DFT results

## CaF2 (space group Fm-3m), O on F's site next to interstitial F, charge 0, atom: Ca with 7 F at 2.29 to 2.34 Å and 1 O at 2.67 Å, 2.7 Å from the defect
r²SCAN results
remark: the ground state's spin is unsure
Bader charge of Ca (ground state): 1.69 e
change in the Bader charge of Ca (from the perfect crystal): 0.00 e